| formula | symmetry | case | theory | result | measured |
|---|---|---|---|---|---|
| In₄NAs₃ | Amm2, orthorhombic | - | DFT-PBEsol | density 5.897 g cm⁻³; average distance from each atom to its closest neighbor 2.404 Å; unit-cell parameter a 4.086 Å; cell parameter along the b axis 8.259 Å; lattice constant c 11.65 Å; mean bond length between the N site and its 4 nearest neighbours 2.282 Å | - |
| Mg₃SiGe₂N₆ | C2/m, monoclinic | - | DFT (r2SCAN) | density 5.043 g cm⁻³; average distance from each atom to its closest neighbor 2.013 Å; unit-cell parameter a 5.054 Å; cell parameter along the b axis 8.753 Å; lattice constant c 5.199 Å; cell angle beta (conventional cell) 109.0 deg | - |
| CuNiRh₂F₁₂ | P-1, triclinic | - | DFT-PBE | density 4.584 g cm⁻³; average distance from each atom to its closest neighbor 1.953 Å; unit-cell parameter a 5.062 Å; cell parameter along the b axis 5.399 Å; lattice constant c 8.764 Å; mean bond length between the Ni site and its 6 nearest neighbours 1.980 Å | - |
| Tl₂SnCl₆ | Fm-3m, cubic | +1.6% biaxial strain parallel to (110) | DFT-PBE | density 4.432 g cm⁻³; average distance from each atom to its closest neighbor 2.701 Å; shortest Tl–X distance (X in the first shell) 3.504 Å; maximum distance from Tl to its first-shell neighbors 3.838 Å; (110) out-of-plane strain -0.956 % | - |
| zinc-blende CdS | F-43m, cubic | - | DFT-PBE | density 4.585 g cm⁻³; average distance from each atom to its closest neighbor 2.571 Å; unit-cell parameter a 5.937 Å; mean bond length between the Cd site and its 4 nearest neighbours 2.571 Å | density = 4.82 g/cm³ (cubic), a = 5.82 Å (zincblende, synthetic) |
| Y₆AlN₇ | C2/m, monoclinic | - | DFT-PBE | density 5.570 g cm⁻³; average distance from each atom to its closest neighbor 2.333 Å; unit-cell parameter a 10.74 Å; cell parameter along the b axis 4.862 Å; lattice constant c 7.593 Å; cell angle beta (conventional cell) 98.17 deg | - |
| SrCoCO₂ | P4/mmm, tetragonal | - | DFT-PBEsol | density 5.592 g cm⁻³; average distance from each atom to its closest neighbor 2.038 Å; unit-cell parameter a 4.016 Å; lattice constant c 3.508 Å; mean bond length between the C site and its 2 nearest neighbours 1.754 Å | - |
| HfPtPd₂Ge₂ | P2/m, monoclinic | - | DFT-PBE | density 12.18 g cm⁻³; average distance from each atom to its closest neighbor 2.661 Å; unit-cell parameter a 6.178 Å; cell parameter along the b axis 4.064 Å; lattice constant c 8.462 Å; cell angle beta (conventional cell) 110.1 deg | - |
| HfPtSe₄ | C2/m, monoclinic | - | PBE+D3(BJ) | density 8.398 g cm⁻³; average distance from each atom to its closest neighbor 2.575 Å; unit-cell parameter a 13.20 Å; cell parameter along the b axis 3.713 Å; lattice constant c 6.119 Å; cell angle beta (conventional cell) 114.6 deg | - |
| Ta3Al3C5 | P63/mmc | - | DFT (r2SCAN) | density 9.297 g cm⁻³; average distance from each atom to its closest neighbor 2.083 Å; unit-cell parameter a 3.251 Å; lattice constant c 26.69 Å; mean bond length between the Ta site and its 6 nearest neighbours 2.296 Å | - |
| SiGa | P6₃mc, hexagonal | - | DFT (r2SCAN) | density 3.831 g cm⁻³; average distance from each atom to its closest neighbor 2.369 Å; unit-cell parameter a 3.714 Å; min. NN distance for Ga 2.369 Å | - |
| Na4Ca2CS2 | P4/mmm | - | DFT-PBE | density 1.968 g cm⁻³; average distance from each atom to its closest neighbor 2.624 Å; unit-cell parameter a 5.187 Å; lattice constant c 7.786 Å; mean bond length between the Ca site and its 2 nearest neighbours 2.593 Å | - |
| TiTaAlC | P-6m2, hexagonal | - | DFT-PBEsol | density 8.030 g cm⁻³; average distance from each atom to its closest neighbor 2.301 Å; unit-cell parameter a 3.045 Å; lattice constant c 27.59 Å | - |
| Rb₂TeCl₃Br₃ | R3m, rhombohedral | - | DFT-PBEsol | density 3.728 g cm⁻³; average distance from each atom to its closest neighbor 2.844 Å; unit-cell parameter a 7.428 Å; lattice constant c 18.03 Å; mean bond length between the Rb site and its 12 nearest neighbours 3.703 Å | - |
| CSi₂ | P3m1, trigonal | - | DFT (r2SCAN) | density 3.084 g cm⁻³; average distance from each atom to its closest neighbor 2.045 Å; unit-cell parameter a 2.862 Å; lattice constant c 20.69 Å; mean bond length between the C site and its 4 nearest neighbours 1.757 Å | - |
| PbTl₂C₂ | P-3m1, trigonal | - | rev-vdW-DF2 | density 10.98 g cm⁻³; average distance from each atom to its closest neighbor 2.530 Å; unit-cell parameter a 3.627 Å; lattice constant c 8.494 Å; mean bond length between the Pb site and its 6 nearest neighbours 2.510 Å | - |